Computed values

formula & symmetry & functional & bulk modulus B_0 [GPa] \\
\hline
Y₃ScIn₄O₁₂ & R3, rhombohedral & SevenNet-0 (machine-learned potential) & 143 \\